Computed values

formula	space group	case	functional	remark	²⁹Si isotropic hf coupling (A<sub>xx</sub> + A<sub>yy</sub> + A<sub>zz</sub>)/3 [MHz]	anisotropic part b of the silicon-29 hyperfine interaction (where A∥ = a + 2b) [MHz]
diamond cubic Si	Fd-3m	Zn on Si's site next to interstitial H, charge 0, spin 1/2, about C1 symmetry, nucleus: Si with 4 Si at 2.35 to 2.36 Å, 3.76 Å from the atom with the most spin	r2SCAN on HSE06 geometries	probably depends on the cell's size; the isotropic part lacks core polarization	-9.34	-3.42